Calculated properties

BiInRb₂BrCl₅ [P1] was studied in HSE06, where its average nearest-neighbor distance for bromine atoms equals 2.899 Å.
Within HSE06, AuCuRb₂IBr₅ [Fmm2] is found to have an average nearest-neighbor distance for bromine atoms of 2.397 Å.